Computed values

barium lutetium bismuth oxide (Ba₂LuBiO₆) [C2/m, No. 12], neutral Ba vacancy (V_Ba), 30-atom cell by HSE06 -> theoretical largest energy gap near the Fermi level 2.705 eV, theoretical energy separation between the highest filled and lowest empty states 0.000 eV, total spin magnetic moment of the cell 2 μB, maximum local spin moment 0.195 μB
NiBiAsO5 [P-1], neutral Ni-on-As antisite, 32-atom cell by r²SCAN -> total spin magnetic moment of the cell 9 μB, maximum local spin moment 1.668 μB